DFT results

formula; symmetry; functional; result
orthorhombic RbGe3As3; Pnma; r²SCAN+rVV10; "electric field gradient V_zz at Rb -3.54 ×10²¹ V/m²; η_Q(Rb) 0.97; modulus of the rubidium nuclear quadrupole coupling e²Qq/h 11.4 MHz; highest NQR transition frequency for Rb 6.54 MHz"
tetragonal Ni4Rh3Cu; I4/mmm; r²SCAN; "imaginary dielectric function ε_2 (interband only) at 0.5 eV 131; imaginary dielectric function ε_2 (interband only) at 0.75 eV 112; imaginary dielectric function ε_2 (interband only) at 1 eV 64; imaginary dielectric function ε_2 (interband only) at 1.25 eV 51; imaginary dielectric function ε_2 (interband only) at 1.5 eV 40; imaginary dielectric function ε_2 (interband only) at 2 eV 26"
triclinic FrCoF4; P-1; r²SCAN+U; magnetic moment per atom 0.00 μB per atom
monoclinic La6P2NS3; C2/m; r²SCAN+rVV10; formation energy from the elements -2.10 eV atom⁻¹